First-principles data

At the r2SCAN level, triclinic Ca₂LaCu₂GaO₇ in P1 shows a bulk elastic modulus of 124 GPa. According to r2SCAN, triclinic In₁₁Sb₃O₂₄ in P1 has a single-crystal elastic constant C45 of 3.1 GPa, a single-crystal elastic constant C46 of 1.1 GPa and a single-crystal elastic constant C56 of 8.7 GPa.